DFT results

PBE run on Mo-Mn compound MoMn (No. 65) finished: formation energy = 0.12 eV per atom